Computed values

At the BEEF-vdW level, C1 Hf2 Zn1 (space group P2_1/m) shows a density of states within about 0.4 eV of the Fermi level of 0.425 states/eV per atom.
At the HSE06+D3(BJ) level, Ti2Sn6S2AsSe13 (space group Cm) shows a density of states within about 0.4 eV of the Fermi level of 0.130 states/eV per atom.
According to SOGGA, Sn substituting for Sb (4-fold site) in La2IrNi4Sb3 (space group P-4m2) (16.7% Sn) has a density of states within about 0.4 eV of the Fermi level of 0.884 states/eV per atom.
According to r2SCAN meta-GGA, the Cd_Sn defect in Ni1 Sn1 Zr4 (space group P4/mcc) (1 out of 4) has a density of states within about 0.4 eV of the Fermi level of 1.166 states/eV per atom.
At the r2SCAN meta-GGA level, the Va_Sc⁰ defect (6-fold site) in N6 Sc8 Zr1 (space group R-3) (30 atoms per supercell) shows a density of states within about 0.4 eV of the Fermi level of 0.355 states/eV per atom.
At the r2SCAN meta-GGA level, the Pt_Ge defect (site 2 of 3) in Ge4 Ir1 (space group P3_121) (1 out of 24) shows a density of states within about 0.4 eV of the Fermi level of 0.253 states/eV per atom.
At the mBEEF level, the Va_Ta⁰ defect in C3 Nb1 Ta1 Ti2 (space group R3m) (28 atoms per supercell) shows a density of states within about 0.4 eV of the Fermi level of 0.488 states/eV per atom.
According to r²SCAN+rVV10, Ru substituting for Co in C15 NbCo2 (space group Fd-3m) (1 in 16) has a density of states within about 0.4 eV of the Fermi level of 1.407 states/eV per atom.
According to DFT (PBEsol), a neutral Cu vacancy in MgTiCu4In2 (space group P4/mmm) (32-atom cell) has a density of states within about 0.4 eV of the Fermi level of 0.380 states/eV per atom.
At the AM05 level, Ta14SiGe (space group Cmmm) shows a density of states within about 0.4 eV of the Fermi level of 0.959 states/eV per atom.
At the vdW-DF-cx level, PdTe (space group R-3m) shows a density of states within about 0.4 eV of the Fermi level of 0.517 states/eV per atom.
At the BEEF-vdW level, Ge3 Y5 (space group Fmmm) shows a density of states within about 0.4 eV of the Fermi level of 0.999 states/eV per atom.